DFT-LDA predicts that La2AgIn3 (space group P3m1, No. 156) has a DOS within ~0.2 eV of EF of 0.228 states/eV per atom.
r²SCAN predicts that the (0 1 0) surface of Y5SiSe5 (space group C2/m, No. 12) (8.5 Å film) has a work function of 3.2 eV.
r²SCAN predicts that K substituting for Rb in RbBi2 (space group Fd-3m) (12.5% K) (remark: doubtful: the k-mesh, or the interpolation on it, may be too coarse) has a DOS within ~0.4 eV of EF of 0.282 states/eV per atom.
PBEsol+D3(BJ) predicts that the (0 0 1) surface of β-CsBiS2 (space group P21/c, No. 14) (7.2 Å film) has an IP of 4.2 eV.
GGA-PBEsol predicts that the (10-10) surface of Rh2NiZn3 (space group P-3m1, No. 164) (10.8 Å film) has a work function of 4.7 eV.
SevenNet-0+D3(BJ) (machine-learned potential) gives ordered W0.4Mo0.6S2 (space group Cm, No. 8) a softest optical mode frequency at q = 0 (negative if unstable) of 49.09 cm^-1.
GGA-PBEsol gives the (0 1 0) surface of In2AlBSb4 (space group Cm, No. 8) (4.3 Å film) a specific surface energy of 0.4 J/m2.
r²SCAN gives the (110) surface of Mg2Pd3Zn (space group P4/mmm) (8.4 Å film) an avg. NN distance rNN of 2.643 Å, a film thickness measured between the outermost atomic centers of 6.678 Å and a shortest interatomic distance of 2.562 Å.
GGA-PBEsol predicts that Hf substituting for W (site 2 of 3) in Ta2NbW3C6 (space group Cm) (1 in 6) has a DOS within ~0.4 eV of EF of 0.548 states/eV per atom.
HSE predicts that K2HgSeTe (space group P21/m, No. 11) has an E_f of -0.9 eV/atom.
optB86b-vdW predicts that H_i^0 in PdTe (palladium monotelluride) (space group R-3m, No. 166) (28-atom cell, Te-rich) (remark: doubtful: it includes the strain energy of another functional's geometry) has a defect formation energy of 1.0 eV.
GGA-PBEsol predicts that CdSn4Te5 (space group I4/m, No. 87) has a unit cell dimension a of 9.837 Å, a length of lattice vector c of 6.238 Å, a mass density of 6.741 g/cm^3, an avg. NN distance rNN of 3.067 Å and a shortest interatomic distance of 3.035 Å.
PET-OMat-S (machine-learned potential) predicts that Mn_Co (site 3 of 3) in Fe6Co5Pd (space group P-3m1, No. 164) (1 in 15) has a substitution energy E_sub of 0.5 eV.
r²SCAN predicts that Hf3Zn2 (space group P4/mmm) has a computed bandgap of 0.0 eV.
r2SCAN+SOC predicts that the (110) surface of Au3Ag7 (space group C2/m) (7.8 Å film) (remark: doubtful: it includes the strain energy of another functional's geometry) has a specific surface energy of 1.1 J/m2.
SevenNet-0 (machine-learned potential) predicts that Pt7Ni4 (space group P-1) has a GH of 52.09 GPa, a Hill Young's modulus EH of 145.6 GPa, a Poisson's ratio (Voigt–Reuss–Hill average) of 0.398, a vL (polycrystal) of 4.228 km s⁻¹, an isotropic aggregate VS of 1.740 km s⁻¹ and a Debye temperature from elastic wave velocities of 243.0 K.